Task: estimate the DFT (PBE) result for the (11-20) surface of SiGe3 [R3m] (6.0 Å film, hydrogen-capped).
Answer: ionization potential (IP) 4.7 eV

Task: estimate the DFT (PBEsol) result for the (112̄0) facet of cadmoselite (CdSe) (4.3 Å film).
Answer: ionization potential (IP) 5.9 eV
Experimentally, CdSe (wurtzite, P63mc) has an ionisation energy of 6.5 eV.

Q: What does PBEsol+D3 give for a two-dimensional (2D) nanosheet of In₃Sb₃SeS₂Te₆ (remark: doubtful)?
A: The ionization potential (IP) is 5.5 eV.

Task: estimate the HSE06@PBE result for the (0001) facet of α-quartz SiO₂ [P3₂21, no. 154] (5.5 Å film).
Answer: ionization potential (IP) 9.6 eV
Measurements on SiO2 (amorphous) find an ionisation energy of 9.4 eV.

Q: What does DFT (LDA) give for the (11-20) surface of Cd2SeTe [R3m] (8.9 Å film)?
A: The ionization potential (IP) is 5.6 eV.

Task: estimate the HSE06@PBE result for the (001) surface of CaWO4 [I41/a] (8.6 Å film).
Answer: ionization potential (IP) 8.8 eV

Task: estimate the r²SCAN+D3(BJ)-ATM result for a sheet of CdTeMoO6 [P-421m] (2 layers).
Answer: ionization potential (IP) 8.3 eV

Task: estimate the DFT (PBEsol) result for the (11-20) surface of BAlAsBi [R3m] (5.9 Å film).
Answer: ionization potential (IP) 4.5 eV

Task: estimate the vdW-DF2 result for the (11-20) surface of K2HCl [R-3m] (4.3 Å film).
Answer: ionization potential (IP) 4.2 eV

Task: estimate the PBE+D3(BJ) result for a sheet of Sb2S3 [Pnma] (2 layers).
Answer: ionization potential (IP) 5.3 eV

Task: estimate the HSE06@PBE result for the (100) facet of tetragonal AlLaO₃ [I4/mcm, no. 140] (8.1 Å film).
Answer: ionization potential (IP) 7.3 eV

Q: What does hybrid DFT (HSE06) give for the (110) facet of zinc-blende GaSb (8.8 Å film)?
A: The ionization potential (IP) is 4.9 eV.
Measurements on it find an ionisation energy of 4.76 eV (single crystal, (110) face, photoelectric threshold).